First-principles data

the gas-phase reaction Al2Cl6 → 2 AlCl3 was studied in CCSD(T)//PBE0-D3(BJ), where its ΔH$_{diss}$(298 K) equals 126.2 kJ mol⁻¹. Within ωB97M(2)//PBE0-D3(BJ), the gas-phase reaction [AlEt3]2 → 2 AlEt3 is found to have a ΔH$_{diss}$(298 K) of 88.1 kJ mol⁻¹. Within ωB97M-V//PBE0-D3(BJ), the gas-phase reaction [AlH2Et]2 → 2 AlH2Et (remark: not checked against measurements) is found to have a ΔH$_{diss}$(298 K) of 142.8 kJ mol⁻¹, a ΔG$_{r}$ at 298 K and 1 bar of 86 kJ mol⁻¹, a ΔG$_{r}$ at 500 K and 1 bar of 45 kJ mol⁻¹ and a ΔG$_{r}$ at 700 K and 1 bar of 5 kJ mol⁻¹. Within r2SCAN-D4//PBE0-D3(BJ), the gas-phase reaction [In(OtBu)]2 → 2 In(OtBu) (remark: not checked against measurements) is found to have a ΔH$_{diss}$(298 K) of 149.8 kJ mol⁻¹. the gas-phase reaction Nb2Br10 → 2 NbBr5 was studied in rev-vdW-DF2//PBE0-D3(BJ) (remark: not checked against measurements), where its dissociation enthalpy ΔH$_{diss}$ at 298 K equals 40.7 kJ mol⁻¹. the gas-phase reaction Cu2(Me-amd)2 → 2 Cu(Me-amd) (Me-amd: N,N'-dimethylacetamidinate) was studied in ωB97M(2)//PBE0-D3(BJ) (remark: not checked against measurements), where its dissociation enthalpy ΔH$_{diss}$ at 298 K equals 447.8 kJ mol⁻¹. Within CCSD(T)//PBE0-D3(BJ), the gas-phase reaction [Ga(NCO)3]2 → 2 Ga(NCO)3 (remark: not checked against measurements) is found to have a ΔH$_{diss}$(298 K) of 160.3 kJ mol⁻¹. the gas-phase reaction [GaH2(SH)]2 → 2 GaH2(SH) was studied in CCSD(T)//PBE0-D3(BJ) (remark: not checked against measurements), where its ΔH$_{diss}$(298 K) equals 122.2 kJ mol⁻¹. Within r2SCAN-D4//PBE0-D3(BJ), the gas-phase reaction [HfMe4]2 → 2 HfMe4 (remark: not checked against measurements) is found to have a ΔH$_{diss}$(298 K) of 31.6 kJ mol⁻¹. Within ωB97M(2)//PBE0-D3(BJ), the gas-phase reaction [Cd(NH2)2]2 → 2 Cd(NH2)2 (remark: not checked against measurements) is found to have a ΔH$_{diss}$(298 K) of 126.1 kJ mol⁻¹. Within r2SCAN-D4//PBE0-D3(BJ), the gas-phase reaction [SrBr2]2 → 2 SrBr2 (remark: not checked against measurements) is found to have a ΔH$_{diss}$(298 K) of 220.7 kJ mol⁻¹. the gas-phase reaction [Ca(OiPr)2]2 → 2 Ca(OiPr)2 was studied in ωB97M(2)//PBE0-D3(BJ) (remark: not checked against measurements), where its ΔH$_{diss}$(298 K) equals 251.0 kJ mol⁻¹. Within r2SCAN-D4//PBE0-D3(BJ), the gas-phase reaction [InH2(SMe)]2 → 2 InH2(SMe) (remark: not checked against measurements) is found to have a ΔH$_{diss}$(298 K) of 161.7 kJ mol⁻¹. the gas-phase reaction [La(tBu)3]2 → 2 La(tBu)3 was studied in r2SCAN-D4//PBE0-D3(BJ) (remark: not checked against measurements), where its ΔH$_{diss}$(298 K) equals 155.2 kJ mol⁻¹. Within r2SCAN-D4//PBE0-D3(BJ), the gas-phase reaction [BH2Me]2 → 2 BH2Me (remark: not checked against measurements) is found to have a ΔH$_{diss}$(298 K) of 147.5 kJ mol⁻¹. Within ωB97M-V//PBE0-D3(BJ), the gas-phase reaction [Al(SiH3)3]2 → 2 Al(SiH3)3 (remark: not checked against measurements) is found to have a ΔH$_{diss}$(298 K) of 116.5 kJ mol⁻¹, a ΔG$_{r}$ at 298 K and 1 bar of 45 kJ mol⁻¹, a ΔG$_{r}$ at 500 K and 1 bar of -3 kJ mol⁻¹ and a ΔG$_{r}$ at 700 K and 1 bar of -49 kJ mol⁻¹. the gas-phase reaction [La(SiMe3)3]2 → 2 La(SiMe3)3 was studied in r2SCAN-D4//PBE0-D3(BJ) (remark: not checked against measurements), where its ΔH$_{diss}$(298 K) equals 327.8 kJ mol⁻¹. the gas-phase reaction [ZnMeBr]2 → 2 ZnMeBr was studied in PBE0-D3(BJ) (remark: not checked against measurements), where its ΔH$_{diss}$(298 K) equals 62.5 kJ mol⁻¹ and its reaction entropy at 298 K and 1 bar equals 113 J/(mol K). the gas-phase reaction [GaCl2(SH)]2 → 2 GaCl2(SH) was studied in PBE0-D3(BJ) (remark: not checked against measurements), where its ΔH$_{diss}$(298 K) equals 130.3 kJ mol⁻¹ and its reaction entropy at 298 K and 1 bar equals 202 J/(mol K). Within RPBE//PBE0-D3(BJ), the gas-phase reaction Co2(CO)8 → 2 Co(CO)4 (remark: not checked against measurements) is found to have a dissociation enthalpy ΔH$_{diss}$ at 298 K of 70.5 kJ mol⁻¹. Within ωB97M(2)//PBE0-D3(BJ), the gas-phase reaction [GaH2Cl]2 → 2 GaH2Cl (remark: not checked against measurements) is found to have a ΔH$_{diss}$(298 K) of 107.1 kJ mol⁻¹. the gas-phase reaction [V(SMe)4]2 → 2 V(SMe)4 was studied in ωB97M(2)//PBE0-D3(BJ) (remark: not checked against measurements; a ground state's spin is unsure), where its ΔH$_{diss}$(298 K) equals 141.4 kJ mol⁻¹. Within ωB97M(2)//PBE0-D3(BJ), the gas-phase reaction [GaH2Me]2 → 2 GaH2Me (remark: not checked against measurements) is found to have a ΔH$_{diss}$(298 K) of 102.0 kJ mol⁻¹.